Crystal & System & Method & Remark & Mean QTAIM charge of the cations in cation plane 7 [e] & Mean QTAIM charge of the cations in cation plane 8 [e] \\
\hline
orthorhombic (Pca2_1) Hf$_{0.5}$Zr$_{0.5}$O$_{2}$(001) ferroelectric capacitor with Mo(110) electrodes at zero bias & 8 cation planes thick, ordered alloy, bcc Mo strained to fit the film, abrupt single-domain model, polarization counted from cubic fluorite, polarized from bottom to top, one added O atom between cation planes 3 and 4 from the bottom, one per 79 Å², neutral cell, planes counted from the interface the polarization points away from & r2SCAN+rVV10 & not checked against measurements & 2.66 & 2.27 \\
a shorted capacitor of wurtzite Ga0.67Sc0.33N (0001) between Al-ended RhAl(001) electrodes & 8 cation planes thick, ordered alloy with zigzag chains of the rarer cation, CsCl-type RhAl strained to fit the film, abrupt single-domain model, planes counted from the interface that the polarization points away from & r2SCAN+rVV10 & not checked against measurements & 1.69 & 1.15 \\
short-circuited RuO$_{2}$(100)/ZrO$_{2}$(001)/RuO$_{2}$(100) capacitor with a polar Pca2_1 film and O-terminated electrodes & 8 cation planes thick, rutile RuO2 strained to fit the film, abrupt single-domain model, polarization counted from cubic fluorite, polarized from bottom to top, with one O moved from the film's outermost layer into the electrode at the top interface, one per 80 Å², neutral cell, planes counted from the interface that the polarization points away from & r2SCAN+rVV10 & not checked against measurements; an electrode reconstructed; the film's middle turned into the tetragonal phase & 2.68 & 2.63 \\
short-circuited ZrN(111)/Ga$_{0.67}$Sc$_{0.33}$N(0001)/ZrN(111) capacitor with a wurtzite film and Zr-terminated electrodes & N = 8 cation planes, ordered alloy, minority cation in zigzag chains, rock-salt ZrN strained to the film, single domain, planes counted from the interface the polarization is directed away from & r2SCAN+rVV10 & not checked against measurements; an interface reacted & 1.22 & 0.48 \\